Calculated properties

| formula | space group | case | method | cell volume per atom [Å3/atom] |
|---|---|---|---|---|
| Ge2SSe | Pm | +2% biaxial strain in the (001) plane | DFT-LDA | 21.1 |